{"formula": "Na2Al4O7", "sg": "P-1", "xc": "r2SCAN", "compression modulus [GPa]": 133}